Simulation summary

An O atom (bonded to 3 In at 2.02 to 2.12 Å) (the lower in coupling of 2 such) in am-In2O3 (no defects, quench #6) was studied in HSE06 on r2SCAN geometries (remark: such values missed their lab check; a learned potential made the glass), where its ¹⁷O quadrupole coupling constant (C_Q) equals 5.60 MHz.
The reaction Si-C + H2S → Si-SH + H-C of one molecule with one Si-C bond in Si32C16O48H32 supercell representing OSG (SiCOH) with one CH2 bridge per three oxygen bridges (once the molecule has reacted with one 1.86 Å bond taken as typical, where the attacked silicon was bonded to 2 O and 2 C and the departing carbon to 2 H and 2 Si, making angles of 107°, 110° and 115° with the bond) was studied in r2SCAN+rVV10 (remark: the glass is a bond-switching model), where its Si(attacked)–C(leaving) distance equals 3.57 Å, its separation between the Si under attack and the incoming molecule's S equals 2.17 Å, its d(S_molecule–H_transferred) equals 3.11 Å and its distance between the leaving C and the transferred H equals 1.09 Å.
Within r2SCAN-D4/SMD//B3LYP-D4, Ge-H oxidation of GeH(GeH3)2-H (Ge cluster model) by Br2(aq) (etchant conc. 1 M, single-step oxidation, 3 added explicit H₂O) (remark: this method missed its lab check; rough, as its top isn't a saddle; ωB97M-V's barriers for Ge and SiGe are far above those from measured etch rates) is found to have an effective activation Gibbs energy at 25 °C (maximum rise above the lowest preceding minimum, reactants included) of 39.5 kJ mol⁻¹ and a log10 of the Eyring rate constant per bond (s⁻¹) at 25 °C and 1 M etchant of 5.9.
Within RPBE//rev-vdW-DF2, AlH(CH3)2Cl* + NiCl* → AlH(CH3)Cl* + Ni(CH3)Cl* on NiAl(100) (Al termination) (remark: this method puts whole depositions too far uphill; a bond is so stretched that an adsorbate may be little more than its pieces) is found to have a ΔEr (each adsorbed species calculated separately) of -0.42 eV.
Within DD-r2SCAN, As_O in wurtzite ZnO (P63mc) (spin state with total moment 0 μB for defect charge +3 and 1 μB for defect charge +2) (remark: it has rearranged away from the named sites; the same atoms are lower as another defect; a lower electronic state was found; one charge is never the lowest (negative U); one vibration describes it poorly; from an extrapolated curve; such values missed their lab check) is found to have a Huang-Rhys parameter for charge state +2, from the relaxed geometry of charge state +3 of 83.
Ca on Ga's site next to Sn on Ga's site in wurtzite GaN (P63mc) (charge +1, spin 1/2, about C1 symmetry, nucleus: Ga with 4 N at 1.93 to 1.95 Å, 4.65 Å from the atom with the most spin) was studied in DD-PBE0 on HSE06 geometries, where its integrated spin magnetization in the atom's Voronoi volume equals 0.004 electrons.
Pd_C in TaC (Fm-3m) (Δμi ≤ 0 and vacancy E_f ≥ 0 as the only bounds on the rich limits, no limits from other compounds) was studied in optB86b-vdW on r2SCAN geometries (remark: not checked against measurements), where its defect formation energy of dissolved Pd, Ta-rich chemical potentials, bulk Pd reference equals 3.31 eV and its defect formation energy of dissolved Pd, C-rich chemical potentials, bulk Pd reference equals 3.91 eV.
Within r2SCAN+rVV10, rs-AlN with 12.5 cation% Sr and 12.5 cation% Ti (fully relaxed Al36Sr6Ti6N48 supercell, one special quasi-random structure) is found to have a volume per cation of 20.11 Å^3.